DFT results

formula & space group & theory & real part of the refractive index at 589 nm with the electric field perpendicular to c & RI at 589 nm (along c) \\
\hline
Rb3Bi2Cl9 & #150 & r2SCAN+rVV10 shifted to the HSE06 gap & 1.94 & 1.95 \\